r2SCAN+D3(BJ) gives GaSCl [R3m, no. 160] an atomic volume of 23.2 Å³/atom. r2SCAN+SOC predicts that GaTiSi [Cmcm, no. 63] (+1.2% biaxial strain in the (001) plane) has an atomic volume of 15.2 Å³/atom. PET-MAD-S 1.6+D3(BJ) (machine-learned potential) predicts that Al2TeS4 [C2/m] has an atomic volume of 23.0 Å³/atom. MACE-MPA-0 (machine-learned potential) gives Ga6N2P3As [P3m1, no. 156] an atomic volume of 18.1 Å³/atom. OFR2 predicts that PdFe [I4_1/amd, no. 141] (+1% biaxial strain in the (001) plane) has an atomic volume of 13.5 Å³/atom. PBEsol predicts that ordered Cd0.75Zn0.25Te [Amm2, no. 38] (-3% uniaxial strain along [100]) has an atomic volume of 32.2 Å³/atom. PET-OMat-S (machine-learned potential) gives Nb2W5Ta [I4/mmm, no. 139] an atomic volume of 16.9 Å³/atom. r²SCAN predicts that GaCdPt2 [P4/mmm, no. 123] has an atomic volume of 15.9 Å³/atom.